DFT results

PBE0-D3(BJ)//ωB97X-D3(BJ) predicts that the gas-phase dissociative ionization e⁻ + Ga(allyl)Me2 → Ga(allyl)Me⁺ + CH3 + 2 e⁻ (remark: not checked against measurements) has a thermochemical threshold E$_{th}$(0 K) of 9.00 eV.